Calculated properties

crystal & symmetry & system & functional & remark & result \\
\hline
H:Si(100)-2×1 with both atoms of every dimer singly terminated & - & reaction Si-H* + AlEt3 → Si-Et* + AlHEt2 (ligand's swap with surface hydrogen), simulation cell of area 1.18 nm² & transition-state theory on HSE06-D3(BJ)//r2SCAN+rVV10 & not checked against measurements & base-10 logarithm of the forward reaction rate constant (s⁻¹) from the adsorbed complex at 100 °C -1.7; base-10 logarithm of the forward reaction rate constant (s⁻¹) from the adsorbed complex at 200 °C 1.1; base-10 logarithm of the forward reaction rate constant (s⁻¹) from the adsorbed complex at 300 °C 2.9; base-10 logarithm of the forward reaction rate constant (s⁻¹) from the adsorbed complex at 400 °C 4.1 \\
the reaction Ru(chd)(CO)3* → Ru(CO)3* + chd* on Al-terminated RuAl(100) precovered with 6.2 CH3 per nm² & - & 1.61 nm² cell, chd: 1,3-cyclohexadiene & rev-vdW-DF2 & this method missed its lab check on clean surfaces' barriers; DFT didn't follow the whole path & E$_a$ from the adsorbed reactant 1.05 eV; TS energy vs. gas-phase reactant 0.37 eV \\
α-cristobalite SiO2(101) with 4.9 single silanols per nm² & - & reaction O-Sn(NMe2)3* + H2 → O-SnH(NMe2)2* + HNMe2 (co-reactant's ligand exchange; following O-H* + Sn(NMe2)4 → O-Sn(NMe2)3* + HNMe2; the grafted Sn is bonded to one O of the surface), 1.63 nm² cell & transition-state theory on HSE06-D3(BJ)//r2SCAN+rVV10 with a CCSD(T) cluster correction & r2SCAN+rVV10 missed its lab check on barriers & base-10 logarithm of the forward reaction rate (s⁻¹ per vacant site) for the gaseous reactant at 1 Torr and 100 °C -9.1; base-10 logarithm of the forward reaction rate (s⁻¹ per vacant site) for the gaseous reactant at 1 Torr and 200 °C -6.4; base-10 logarithm of the forward reaction rate (s⁻¹ per vacant site) for the gaseous reactant at 1 Torr and 300 °C -4.6; base-10 logarithm of the forward reaction rate (s⁻¹ per vacant site) for the gaseous reactant at 1 Torr and 400 °C -3.4 \\
reaction MoI$_4$(g) + 2 SiH$_4$(g) → MoSi$_2$(s) + 4 H$_2$(g) + 2 I2(g), per MoI$_4$ consumed & - & - & ωB97M-V with measured sublimation enthalpies and rev-vdW-DF2's formation energy of the solid & this method missed its lab check & ΔH_298K for the reaction -1.70 eV \\
AlH2(acac) adsorbed on Al-terminated NiAl(100) & - & acac: acetylacetonate & r2SCAN+rVV10//rev-vdW-DF2 & the same calculation in rev-vdW-DF2 missed its lab check; a bond is so stretched that an adsorbate may be little more than its pieces & adsorption energy E$_{ads}$ (negative = bound) -4.03 eV; E$_f$ (vs. Al(s), CH$_4$(g), H$_2$O(g), H$_2$(g)) 0.90 eV \\
amorphous In-Ga-Zn oxide (In:Ga:Zn = 2:3:1) & - & In atom (bonded to 6 O; 3.69 Å from the defect) at interstitial H (charge -1; as a hydroxyl; nearest metals In at 2.6 Å, Ga at 2.8 Å, In at 2.9 Å, Ga at 3.0 Å and In at 3.1 Å) & r2SCAN meta-GGA & such values missed their lab check, which had only other elements; a learned potential made the glass; metals trap two of the electrons, and in HSE06 such forms are almost never as stable as charge +1; includes a lasting rearrangement of the glass & QCC C_Q for In-115 -104 MHz; η (EFG) 0.80 \\
single Mn atom adsorbed on monolayer MoSe$_2$ & - & - & rev-vdW-DF2 & the same calculation in r2SCAN+rVV10 missed its lab check on metal adatoms; a closer site of lower spin may have been missed & energy of adsorption from the free atom (negative for stable adsorption) -0.731 eV \\
Ir(hfac)* + O* to Ir* + CF$_3$C(O)$_2$CHC(CF$_3$)O* on iridium(100) & - & hfac: hexafluoroacetylacetonate & optB88-vdW//rev-vdW-DF2 & the same calculation in rev-vdW-DF2 missed its lab check; only an estimate, as no saddle converged & ΔE‡ from the separately adsorbed reactants 1.29 eV \\
monoclinic (P21/c) ZrO2 with Si on 3.12% of the cation sites and Ti on 3.12% of the cation sites & - & stress-free, one quasi-random Zr30SiTiO64 cell & r2SCAN+rVV10 & not checked against measurements & short lattice constant of the pseudocubic cell 5.147 Å; second-longest pseudocubic lattice parameter 5.172 Å; largest of the three pseudocubic cell lengths 5.335 Å \\
ALD surface step CH$_3$OH* + Cl* → CH$_3$O* + HCl* on Mo(110) with 8.9 nm⁻² of preadsorbed Cl & - & A = 1.12 nm² & harmonic transition-state theory on optB88-vdW//rev-vdW-DF2 & the same calculation in rev-vdW-DF2 missed its lab check on clean surfaces' barriers; the layer rearranges into a higher form than its reference, and a lower one may exist; the saddle has no imaginary mode on a rigid slab & lg(k$_{rev}$/s⁻¹) at 300 °C, site-normalised, unit coverages 3.4 \\
Zn4SeS3 & P-43m & Ta on Zn's site, an ordered alloy, with the pure elements as reservoirs & HSE06 hybrid DFT & a hybrid suits this metal reservoir poorly; not checked against measurements & ΔE$_f$(q = -1) with the Fermi energy at the VBM 6.28 eV \\
wurtzite AlN & P63mc & B on Al's site next to Si on Al's site, charge 0, spin 1/2, about C1 symmetry, nucleus: Al with 4 N at 1.89 to 1.92 Å, 3.11 Å from the atom with the most spin & r2SCAN on HSE06 geometries & the isotropic part lacks core polarization & ²⁷Al Fermi contact coupling A$_{iso}$ 24.3 MHz; axial part b of the aluminum-27 hyperfine interaction (A∥ = A$_{iso}$ + 2b) 1.60 MHz \\
Ni(PF$_3$) surface species on a Ni$_2$Al$_3$(10$\bar{1}$1) slab with aluminum termination & - & - & rev-vdW-DF2 & this method missed its lab check & E$_f$ (vs. Ni(s), HF(g), PH$_3$(g), H$_2$(g)) -3.11 eV \\
gas-phase oxidative-addition pathway from RhCl(CO)$_2$ + HF to RhHClF(CO)$_2$ & - & - & CCSD(T)//ωB97X-D3(BJ) & the same calculation in ωB97M-V missed its lab check on transition metals' reaction enthalpies & Δ$_r$H(298 K) 34.4 kJ/mol \\
bare h-La$_2$O$_3$(0001) & - & surface O atom (bonded to 3 La, and to Hf of the adsorbate; 0.2 Å above the adsorbate-free surface's top heavy atom) beside intact adsorbed Hf(NMe2)4, adsorbed at a surface density of 0.83 × 10¹⁴ per cm² & r2SCAN+rVV10 & - & shortest O–La bond length 2.44 Å; largest bonded O–La distance 2.45 Å; O–Hf(ads) bond length 2.11 Å \\
amorphous mixed oxide of indium, gallium and zinc in the atomic proportions 2:1:2 & - & O atom (bonded to 1 In and 2 Ga; 1.97 Å from the defect) at interstitial H (charge +1; as a hydroxyl; nearest metals Zn at 2.5 Å, Zn at 2.5 Å, Ga at 2.5 Å, In at 2.7 Å and In at 3.2 Å) & r2SCAN meta-GGA & not checked against measurements; a learned potential made the glass; without the cell's charged background, about 0.2 eV higher per unit of positive charge; with the core hole its sign may differ & initial-state O 1s core-level binding energy shift relative to the O average in the defect-free film 0.10 eV; O 1s BE shift (initial state only, same atom, defective minus pristine) 0.22 eV \\
aqueous cleavage of the Si-C bond of Si(OH)F2-CH2SiH3 (a cluster model of SiC or SiCO) by F⁻ with NH4⁺ & - & explicit solvation by 3 extra waters, 1 molar etchant in preassociated form, associative channel & LC-ωPBE-D3(BJ)/SMD//B3LYP-D4 & this method missed its lab check & ΔG of the reactant complex vs. separated reactants (25 °C) 16.5 kJ/mol; activation free energy from the separated reactants to the first transition state (Si–F bond formation) at 25 °C 24.0 kJ/mol; ΔG$_{IM}$ relative to the sum of the isolated reactants (adduct intermediate, T = 25 °C) 10.3 kJ/mol; Gibbs energy of the second transition state relative to the separated reactants, Si–O forms, Si–C breaks and H transfer, 25 °C 142.6 kJ/mol; relative Gibbs energy of the post-reaction complex (25 °C, separated reactants as zero) -85.0 kJ/mol \\
amorphous mixed oxide of indium, gallium and zinc in the atomic proportions 2:1:3 & - & In atom (bonded to 5 O at 2.06 to 2.21 Å), sample 7, generated by quenching, no defect introduced & r2SCAN with semicore states & such values missed their lab check, which had only other elements; a learned potential made the glass; the sign means little, as η is near 1 & QCC C_Q for In-115 224 MHz \\
β-Ga2O3 & C2/m & Ta on Ga's site, on the Ga site with 6 O neighbours at a mean 2.00 Å, net spin 0 μB at charge +2 and 1 μB at charge +1 & r2SCAN meta-GGA & one charge would lose its carrier to a band; the host also self-traps holes; such values missed their lab check & emission FWHM at 0 K for hole capture in charge state +1 0.56 eV \\
pristine β-Si$_3$N$_4$(0001) & - & band of the rock of CH3 bonded to Si (the 2nd highest in wavenumber of 3 such; 3 modes per cell) at the reacting site after the step SiMe3(NMe2) → SiMe3* + NMe2*, simulation cell of 1.5 nm² & rev-vdW-DF2 & not checked against measurements; the product may have lower forms & IR intensity per cell with the field normal to the surface 35 km/mol \\
wurtzite ZnO & P63mc & F on O's site next to N on O's site, charge +1, Cs symmetry & HSE06 at r2SCAN's lattice & - & ⟨d(N–Zn)⟩ over 2 Zn neighbors of the defect N 1.924 Å; ⟨d(F–Zn)⟩ over 3 Zn neighbors of the defect F 2.148 Å \\
t-Hf$_{0.5}$Zr$_{0.5}$O$_2$ (P42/nmc) co-doped on the anion sublattice with 3.12% N and 3.12% F & - & fully relaxed Hf$_{16}$Zr$_{16}$O$_{60}$N$_2$F$_2$ supercell, one special quasi-random structure & r2SCAN meta-GGA & not checked against measurements; the tetragonal cell is distorted, and is tetragonal only on average & mean optical dielectric constant 4.89 \\
amorphous Al$_2$O$_3$ with a surface OH density of 7.2 nm⁻² & - & O atom (bonded to C and Hf; one of 3 alike) of intact adsorbed Hf(OEt)4, adsorbed at a surface density of 0.45 × 10¹⁴ per cm² & PBEsol ΔSCF on r2SCAN+rVV10 geometries & not checked against measurements; one small patch, and a learned potential made the glass; the surface is metastable, as it has a lower form; a bond of the surface opens & core-level O 1s binding-energy shift (relative to O bonded to C and Hf in gaseous Hf(OEt)4, a mean over 4 such atoms) -1.25 eV \\
Be on Ti's site in amorphous TiSi & - & mean over sites & PBEsol on r2SCAN geometries & not checked against measurements; a learned potential made the glass; some hops end in hardly any well; sites were chosen for an easy hop of the host's atom & barrier to jump into a neighbouring Ti vacancy 0.24 eV \\
amorphous oxide of Ga and Zn in the atomic ratio 1:1 & - & O atom (neighbours Ga at 1.90 Å (which has 3 O), Ga at 1.95 Å (4 O), Zn at 1.99 Å (4 O), Zn at 2.15 Å (4 O); 1.58 Å from the defect) at an O vacancy (charge +1; the missing O was bonded to 2 Ga and 1 Zn; nearest metals Ga at 1.6 Å, Ga at 2.0 Å, Zn at 2.4 Å, Zn at 3.1 Å and Zn at 3.2 Å) & r2SCAN meta-GGA & a learned potential made the glass; this form is never the stable one in HSE06 & local s spin magnetization inside the PAW sphere 0.005 electrons; on-site p spin magnetisation within the PAW radius 0.049 electrons \\
atomic N adsorbed on bare zinc-blende ZnS(110) & - & adsorbate surface density 0.82 × 10¹⁸ m⁻² & r2SCAN+rVV10 & a bond of the surface opens & net Bader charge of the adsorbate -1.30 e; shift in the local vacuum level above the surface upon adsorption -0.01 eV; absolute Hirshfeld spin moment of the adsorbate 0.48 μ_B \\
Ga–Sb bond cleavage in Ga(OH)$_2$(H$_2$O)-SbH$_2$ (a cluster model of GaSb) by HBr in aqueous solution & - & 3 extra explicit H2O, [preassociated etchant] = 1 M, via initial coordination of the entering group to the metal & PBE0-D3(BJ)/SMD//B3LYP-D4 & this method missed its lab check; includes the metal's uptake of water; the metal may hold too few waters & ΔG of the reactant complex vs. separated reactants (25 °C) -34.3 kJ/mol; activation free energy from the separated reactants to the first transition state (Ga–Br bond formation) at 25 °C -10.6 kJ/mol; free energy of intermediate 1 (bond not yet cleaved, new ligand other than water bound to the metal) at 25 °C with respect to the separated reactants -54.8 kJ/mol; ΔG(separated reactants → TS2) at 25 °C (H transfer) 45.4 kJ/mol; relative Gibbs energy ΔG of INT2 (bond uncleaved, incoming non-water group bound to the metal, 25 °C, separated reactants as zero) 19.4 kJ/mol; Gibbs energy ΔG of the Ga–Sb bond-breaking transition state TS3 at 25 °C referenced to infinitely separated reactants 32.4 kJ/mol \\
MoO$_2$Cl$_2$ on GaN(10$\bar{1}$0) with NH$_2$ on all top Ga sites and H on all top N sites, one per site & - & molecularly adsorbed at 1.01 per nm² & r2SCAN+rVV10 & - & deformation energy of the surface 1.02 eV; adsorbate deformation energy 1.53 eV; interaction energy of the deformed adsorbate and surface -4.29 eV; adsorption energy contribution from nonlocal vdW correlation -0.44 eV; ΔZPE of adsorption 0.02 eV; highest harmonic vibrational frequency of the adsorbate 997 cm^-1 \\
TaN (43$\bar{7}$4) twin boundary (WC type) & - & - & r2SCAN + Landauer transport & this method missed its lab check on pure metals' clean boundaries; a lower structure may exist; sensitive to the cell, as the crystal has few channels & RA of the spin-up channel alone 103 fΩ m²; spin-down channel area-specific resistance 196 fΩ m² \\
isolated slab with 6 metal-atom layers built from bulk ferroelectric Pca21 ZrO$_2$ in the (100) orientation & - & c is the polar axis, 1×2 cell, bare, 1 Al substituting Zr plus 1 F substituting O per 51 Å² cell, in the outermost cation layer & r2SCAN on r2SCAN+rVV10 geometries & the same calculation in r2SCAN+rVV10 missed its lab check; the doped film is only metastable; the doped film is only metastable with the dopants in the middle & segregation energy relative to the film center (negative = favorable) -1.366 eV per Al \\
dielectric stack of HfO$_2$ on nitrided SiO$_2$ on the (001) surface of silicon & - & O atom (bonded to 2 Si at 1.64 to 1.65 Å with an angle of 142°; 2.0 Å from the defect's centre; at the Si/SiO2 interface at the channel's upper face) at a Si dangling bond (backed by two Si and one O) with added F (charge 0; 0.2 Å into the amorphous SiO2 from the Si/SiO2 interface at the channel's upper face) in a stack & PBEsol ΔSCF on HSE06 geometries & atoms' shifts narrowly missed their lab check; one small model of the interface & E$_B$(O 1s, with defect) − E$_B$(O 1s, same atom without defect) 0.16 eV; O 1s binding-energy shift excluding final-state screening, vs. the same atom with no defect 0.14 eV; final-state component of the O 1s CLS vs. the same atom in the defect-free cell 0.02 eV \\
bimolecular gas-phase exchange MoF$_5$ + SiH(CH$_3$)$_3$ → MoHF$_4$ + SiF(CH$_3$)$_3$ & - & - & transition-state theory with Eckart tunneling on ωB97M-V//ωB97X-D3(BJ) (ωB97X-V for some structures) & not checked against measurements & log10 of the reaction efficiency k/k$_{coll}$ at 100 °C in the high-pressure limit -7.3; log10 of the reaction efficiency k/k$_{coll}$ at 200 °C in the high-pressure limit -7.0; log10 of the reaction efficiency k/k$_{coll}$ at 300 °C in the high-pressure limit -6.8; log10 of the reaction efficiency k/k$_{coll}$ at 400 °C in the high-pressure limit -6.7 \\